Simulation summary

adsorbate-free Ru (0001) facet, surface Ru atom (bonded to 9 Ru, and to C of the adsorbate; level with the adsorbate-free surface's top heavy atom; one of 3 alike) beside reacted AlMe2Cl (split into CH3Al (on Ru), CH3 (on Ru) and Cl (on Ru)), adsorbed at an areal density of 0.99/nm² by r²SCAN+rVV10 (remark: other products may be lower) → lower end of the Ru–Ru bond-length range 2.58 Å, largest bond length d(Ru–Ru) 2.74 Å, Ru–C bond length to the adsorbate 2.29 Å